Simulation summary

Si, Pt–H complex (Pt_{Si}–H_{i}), charge 0, Cs symmetry, local vibrational mode: the highest of 3, mainly a stretch of Pt-H
functional: r²SCAN
mode frequency (harmonic): 1990 cm^-1
harmonic mode frequency ω (64-site supercell, Brillouin zone sampled at one point): 1988 cm^-1
harmonic vibrational frequency of the deuterated defect (H → D): 1411 cm^-1

H/4H-SiC(000-1) with bilayer steps, band of the Si-H stretch of SiH3 bonded to Si (3 modes per cell) at the reacting site after the step SiH2(g) + H* → SiH3* (at a surface Si atom at a step's edge; with very narrow terraces), cell area 2.6 nm²
functional: rev-vdW-DF2
remark: the product may have lower forms
ω_harm (intensity-weighted mean): 2121 cm^-1

α-quartz SiO2(10-10) with 7.6 vicinal silanols per nm², band of the O-H stretch of weakly hydrogen-bonded OH bonded to Si (5 modes per cell), 1.3 nm² cell
functional: GGA-PBEsol
remark: such values missed their lab check in r2SCAN+rVV10
ω_harm (intensity-weighted mean): 3411 cm^-1

hydroxylated monoclinic HfO2(-111), with 2.3 terminal OH and 2.3 bridging OH per nm², band of the Hf-O stretch of OH bonded to Hf (mixed with the torsion of OH bonded to Hf; 3 modes per cell), 1.3 nm² cell
functional: rev-vdW-DF2
remark: such values missed their lab check in r2SCAN+rVV10
ω_harm (intensity-weighted mean): 517 cm^-1

(0001)-oriented β-Si3N4 with 6.0 NH2 and 6.0 NH surface species per nm², band of the rock of CH3 bonded to Si (2 modes per cell) at the reacting site after the step N-H* + SiMe2(NMe2)2 → N-SiMe(NMe2)2* + CH4, cell area 1.5 nm²
functional: r2SCAN+rVV10
remark: such values missed their lab check in r2SCAN+rVV10; the product may have lower forms
ω_harm (intensity-weighted mean): 811 cm^-1
harmonic frequency ω of the deuterated analog (D for H): 755 cm^-1

hydroxylated alpha-Al2O3 (0001) carrying 15.3 × 10¹⁴ bridging OH/cm², band of the rock of CH3 bonded to Si (mixed with the bend of OH bonded to two Al; the highest in wavenumber of 3 such; 4 modes per cell) at the reacting site after the step O-H* + SiMe3(NMe2) → O-SiMe3* + HNMe2, cell area 1.4 nm²
functional: GGA-PBEsol
remark: such values missed their lab check in r2SCAN+rVV10; the product may have lower forms
ω_harm (intensity-weighted mean): 807 cm^-1